Relaxed structures from a DFT study of Ir on Pd's site at the 1/2⟨110⟩ edge dislocation in Pd (Fm-3m)

They can include metastable forms and reference structures, such as a clean host or a free molecule. Learned potentials proposed many of the starting structures, and made any amorphous part.

The defect in the perfect supercell (IrPd287), relaxed in PBEsol with the first 48 atoms held:
288
Lattice="21.9351 0 0 10.9675 20.1486 0 0 0 9.4982" pbc="T T T"
Pd 5.484 6.716 0
Pd 8.226 6.716 0
Pd 10.968 6.716 0
Pd 13.709 6.716 0
Pd 9.597 2.239 0.792
Pd 17.822 8.955 0.792
Pd 20.564 8.955 0.792
Pd 23.306 8.955 0.792
Pd 20.564 15.671 0.792
Pd 8.226 4.478 1.583
Pd 10.968 4.478 1.583
Pd 19.193 11.194 1.583
Pd 21.935 11.194 1.583
Pd 9.597 0 2.375
Pd 6.855 6.716 2.375
Pd 9.597 6.716 2.375
Pd 12.339 6.716 2.375
Pd 20.564 13.432 2.375
Pd 16.451 8.955 3.166
Pd 19.193 8.955 3.166
Pd 21.935 8.955 3.166
Pd 24.677 8.955 3.166
Pd 9.597 4.478 3.958
Pd 20.564 11.194 3.958
Pd 5.484 6.716 4.749
Pd 8.226 6.716 4.749
Pd 10.968 6.716 4.749
Pd 13.709 6.716 4.749
Pd 9.597 2.239 5.541
Pd 17.822 8.955 5.541
Pd 20.564 8.955 5.541
Pd 23.306 8.955 5.541
Pd 20.564 15.671 5.541
Pd 8.226 4.478 6.332
Pd 10.968 4.478 6.332
Pd 19.193 11.194 6.332
Pd 21.935 11.194 6.332
Pd 9.597 0 7.124
Pd 6.855 6.716 7.124
Pd 9.597 6.716 7.124
Pd 12.339 6.716 7.124
Pd 20.564 13.432 7.124
Pd 16.451 8.955 7.915
Pd 19.193 8.955 7.915
Pd 21.935 8.955 7.915
Pd 24.677 8.955 7.915
Pd 9.597 4.478 8.707
Pd 20.564 11.194 8.707
Pd 2.741 -0.001 0.001
Pd 5.483 -0.001 -0.001
Pd 8.226 0 0
Pd 10.969 0 0.001
Pd 13.712 -0.001 0
Pd 16.454 -0.001 0.001
Pd 16.452 6.716 0
Pd 19.194 6.715 0.001
Pd 21.935 6.715 0.001
Pd 24.677 6.716 0
Pd 8.226 13.435 0.002
Pd 10.969 13.435 0.001
Pd 13.711 13.431 0.001
Pd 16.452 13.433 0.001
Pd 19.193 13.433 0
Pd 21.935 13.433 0.001
Pd 24.677 13.432 0.001
Pd 27.418 13.431 0.002
Pd 1.366 2.229 0.791
Pd 4.111 2.239 0.791
Pd 6.854 2.239 0.792
Pd 12.34 2.238 0.792
Pd 15.084 2.238 0.792
Pd 17.829 2.228 0.791
Pd 20.565 2.235 0.796
Pd 6.855 8.956 0.792
Pd 9.597 8.956 0.792
Pd 12.338 8.956 0.791
Pd 15.08 8.955 0.791
Pd 26.048 8.955 0.791
Pd 9.598 15.688 0.781
Pd 12.347 15.666 0.796
Pd 15.082 15.671 0.794
Pd 17.822 15.672 0.793
Pd 23.306 15.671 0.793
Pd 26.047 15.67 0.795
Pd 28.784 15.666 0.798
Pd 2.742 4.477 1.583
Pd 5.484 4.477 1.583
Pd 13.711 4.477 1.583
Pd 16.453 4.476 1.583
Pd 19.193 4.474 1.585
Pd 21.936 4.475 1.585
Pd 8.226 11.196 1.584
Pd 10.967 11.196 1.584
Pd 13.71 11.193 1.584
Pd 16.451 11.194 1.584
Pd 24.677 11.194 1.584
Pd 27.419 11.193 1.584
Pd 10.959 17.909 1.57
Pd 13.708 17.909 1.584
Pd 16.45 17.91 1.583
Pd 19.193 17.91 1.584
Pd 21.936 17.91 1.584
Pd 24.68 17.909 1.583
Pd 27.422 17.908 1.585
Pd 30.173 17.909 1.57
Pd 1.369 -0.002 2.377
Pd 4.112 0 2.374
Pd 6.854 0 2.375
Pd 12.341 0 2.375
Pd 15.083 -0.001 2.375
Pd 20.565 0.004 2.387
Pd 4.113 6.716 2.374
Pd 15.081 6.716 2.375
Pd 17.823 6.716 2.375
Pd 20.564 6.715 2.374
Pd 23.306 6.716 2.375
Pd 9.597 13.44 2.369
Pd 12.34 13.431 2.376
Pd 15.081 13.433 2.377
Pd 17.822 13.433 2.376
Pd 23.306 13.433 2.376
Pd 26.048 13.432 2.378
Pd 28.788 13.43 2.377
Pd 28.793 20.146 2.378
Pd 2.741 2.239 3.165
Pd 5.483 2.238 3.166
Pd 8.226 2.239 3.166
Pd 10.969 2.239 3.166
Pd 13.711 2.238 3.166
Pd 16.454 2.239 3.166
Pd 19.194 2.239 3.172
Pd 21.936 2.24 3.172
Pd 5.484 8.954 3.166
Pd 8.226 8.955 3.166
Pd 10.968 8.955 3.166
Pd 13.709 8.954 3.166
Pd 10.968 15.671 3.164
Pd 13.709 15.671 3.17
Pd 16.451 15.672 3.168
Pd 19.193 15.672 3.167
Pd 21.936 15.672 3.167
Pd 24.678 15.672 3.169
Pd 27.42 15.671 3.171
Pd 30.161 15.671 3.164
Pd 4.113 4.478 3.958
Pd 6.855 4.477 3.957
Pd 12.339 4.477 3.957
Pd 15.082 4.478 3.958
Pd 17.823 4.478 3.959
Pd 20.565 4.478 3.96
Pd 23.306 4.478 3.959
Pd 6.855 11.193 3.959
Pd 9.597 11.193 3.958
Pd 12.338 11.193 3.958
Pd 15.08 11.194 3.959
Pd 17.822 11.194 3.958
Pd 23.307 11.194 3.958
Pd 26.048 11.194 3.959
Pd 12.328 17.91 3.96
Pd 15.076 17.91 3.959
Pd 17.821 17.91 3.958
Pd 20.565 17.91 3.958
Pd 23.309 17.91 3.959
Pd 26.053 17.91 3.96
Pd 28.802 17.91 3.961
Pd 31.532 17.91 3.961
Pd 2.742 0 4.749
Pd 5.484 -0.001 4.749
Pd 8.226 0 4.749
Pd 10.968 0 4.749
Pd 13.711 -0.001 4.749
Pd 16.453 0 4.75
Pd 16.451 6.717 4.75
Pd 21.935 6.716 4.75
Pd 24.677 6.717 4.749
Pd 8.226 13.431 4.747
Pd 10.967 13.432 4.747
Pd 19.193 13.433 4.75
Pd 0.001 0 4.756
Pd 19.194 0 4.757
Pd 19.193 6.716 4.75
Pd 13.707 13.433 4.753
Pd 16.45 13.433 4.751
Pd 21.936 13.433 4.75
Pd 24.678 13.433 4.752
Pd 27.421 13.432 4.753
Pd 1.373 2.241 5.542
Pd 4.114 2.239 5.54
Pd 6.855 2.239 5.54
Pd 12.339 2.238 5.541
Pd 15.081 2.239 5.54
Pd 17.821 2.24 5.543
Pd 6.855 8.955 5.541
Pd 9.597 8.955 5.542
Pd 12.338 8.955 5.541
Pd 15.08 8.955 5.541
Pd 26.048 8.955 5.541
Pd 9.597 15.666 5.534
Pd 12.336 15.674 5.542
Pd 15.079 15.672 5.543
Pd 17.821 15.672 5.542
Pd 23.307 15.672 5.543
Pd 26.05 15.672 5.544
Pd 28.792 15.673 5.543
Pd 20.565 2.231 5.551
Pd 2.743 4.479 6.333
Pd 5.484 4.478 6.332
Pd 13.71 4.477 6.332
Pd 16.452 4.478 6.333
Pd 19.194 4.475 6.334
Pd 21.935 4.475 6.333
Pd 8.225 11.196 6.333
Pd 10.968 11.196 6.333
Pd 13.709 11.195 6.333
Pd 16.451 11.194 6.333
Pd 24.677 11.194 6.333
Pd 27.42 11.194 6.333
Pd 13.707 17.912 6.334
Pd 16.45 17.911 6.334
Pd 19.193 17.91 6.333
Pd 21.936 17.91 6.333
Pd 24.679 17.91 6.335
Pd 27.422 17.911 6.336
Pd 10.957 17.911 6.351
Pd 30.17 17.91 6.351
Pd 1.379 0.005 7.122
Pd 4.115 0.001 7.124
Pd 6.855 0 7.124
Pd 12.339 0 7.124
Pd 15.08 0.001 7.124
Pd 17.816 0.005 7.123
Pd 4.113 6.717 7.124
Pd 15.081 6.716 7.124
Pd 17.823 6.715 7.125
Pd 20.564 6.715 7.124
Pd 23.306 6.715 7.124
Pd 9.597 13.435 7.124
Pd 12.332 13.443 7.127
Pd 15.078 13.433 7.126
Pd 17.821 13.433 7.124
Pd 23.307 13.433 7.125
Pd 26.05 13.433 7.126
Pd 28.796 13.442 7.128
Pd 31.532 20.131 7.14
Pd 2.744 2.24 7.916
Pd 5.485 2.239 7.916
Pd 8.226 2.239 7.915
Pd 10.968 2.239 7.916
Pd 13.71 2.239 7.916
Pd 16.451 2.24 7.917
Pd 19.193 2.236 7.918
Pd 21.936 2.236 7.918
Pd 5.484 8.955 7.916
Pd 8.226 8.956 7.916
Pd 10.968 8.956 7.916
Pd 13.709 8.956 7.915
Pd 10.957 15.689 7.922
Pd 13.708 15.673 7.918
Pd 16.45 15.673 7.917
Pd 19.193 15.671 7.916
Pd 21.936 15.671 7.916
Pd 24.679 15.673 7.918
Pd 27.421 15.672 7.919
Pd 30.171 15.688 7.923
Pd 4.113 4.478 8.707
Pd 6.855 4.477 8.707
Pd 12.339 4.477 8.707
Pd 15.081 4.478 8.707
Pd 17.823 4.475 8.709
Pd 20.564 4.475 8.709
Pd 23.306 4.475 8.709
Pd 6.855 11.196 8.707
Pd 9.597 11.196 8.707
Pd 12.339 11.196 8.707
Pd 15.081 11.194 8.707
Pd 17.822 11.194 8.707
Pd 23.306 11.194 8.707
Pd 26.048 11.194 8.707
Pd 12.318 17.91 8.709
Pd 15.07 17.91 8.708
Pd 17.823 17.91 8.707
Pd 20.565 17.91 8.707
Pd 23.307 17.91 8.709
Pd 26.059 17.91 8.709
Pd 28.812 17.909 8.71
Ir 31.532 17.91 8.71
Pd 10.958 20.13 9.496
Pd 30.172 20.131 9.496
